DFT results

- Na4Np3TiS8 (space group R-3m): r²SCAN neptunium site moment 3.59 μB, titanium site moment 1.00 μB
- Rh<sub>2</sub>NiGa (space group P4/mmm, No. 123): r²SCAN rhodium site moment 0.51 μB, nickel site moment 1.01 μB, gallium site moment -0.03 μB
- BiMgCrO5 (space group P21/c): r2SCAN+U chromium site moment 0.79 μB
- CsCeCo<sub>2</sub>Br<sub>8</sub> (space group R-3, No. 148): r2SCAN+U+rVV10 cerium site moment 1.04 μB, cobalt site moment 2.57 μB
- BaCa<sub>4</sub>Mg<sub>2</sub> (space group Cmmm, No. 65): r²SCAN barium site moment 0.09 μB
- MnNi<sub>4</sub> (space group I4/m, No. 87): r²SCAN manganese site moment 3.56 μB, nickel site moment 0.78 μB; vs experimental value: Ni0.8Mn0.2 (alloy): ordered moment = 0.98 μB (for Mn, 96 K, in 20 kOe field, neutron diffuse scattering), ordered moment = 0.292 μB (for Ni, 96 K, in 20 kOe field, neutron diffuse scattering)
- La<sub>3</sub>CoZn<sub>2</sub> (space group Pnma, No. 62): r²SCAN cobalt site moment 0.07 μB
- Mn<sub>2</sub>CrAl (space group Fm-3m, No. 225): r²SCAN manganese site moment 3.73 μB, chromium site moment -3.02 μB
- Sc<sub>2</sub>Fe<sub>3</sub>Ir (space group R-3m, No. 166): r²SCAN scandium site moment -0.53 μB, iron site moment 2.75 μB, iridium site moment 0.50 μB
- ZrNiRuAl (space group F-43m, No. 216): r²SCAN nickel site moment 0.44 μB, ruthenium site moment 0.20 μB
- NaSrAmWO<sub>6</sub> (space group Cm, No. 8): r²SCAN americium site moment 5.42 μB
- Pu(BF<sub>4</sub>)<sub>3</sub> (space group P6<sub>3</sub>/m, No. 176): r²SCAN plutonium site moment 4.52 μB
- LaNi<sub>4</sub>Au (space group P-6m2, No. 187): r²SCAN lanthanum site moment -0.07 μB
- RbTlAgF<sub>6</sub> (space group C2, No. 5): r²SCAN silver site moment 0.58 μB
- HfCo<sub>4</sub>Al (space group F-43m, No. 216): r²SCAN hafnium site moment -0.29 μB, cobalt site moment 1.53 μB
- Ce<sub>2</sub>YSc<sub>3</sub>P<sub>6</sub> (space group C2/m, No. 12): r²SCAN cerium site moment 0.73 μB
- IrPd2Pt (space group P4mm): r²SCAN iridium site moment 0.38 μB, platinum site moment 0.16 μB
- Ca<sub>12</sub>AgZn<sub>6</sub> (space group Im-3, No. 204): r²SCAN silver site moment -0.09 μB
- RhPd<sub>14</sub>Ag (space group Amm2, No. 38): r²SCAN rhodium site moment 1.36 μB
- Sc<sub>3</sub>CrFe<sub>8</sub> (space group R3m, No. 160): r²SCAN chromium site moment -3.69 μB
- CaMnRhSi2 (space group I-4m2): r²SCAN calcium site moment -0.03 μB, manganese site moment 3.02 μB, rhodium site moment -0.06 μB, silicon site moment -0.09 μB
- Tl<sub>3</sub>MoF<sub>7</sub> (space group Cm, No. 8): r2SCAN+U molybdenum site moment 1.17 μB
- Li3ScNp2Se6 (space group C2/m): r²SCAN scandium site moment 0.05 μB, neptunium site moment 3.71 μB
- Co<sub>3</sub>Pt (space group Imm2, No. 44): r²SCAN platinum site moment 0.42 μB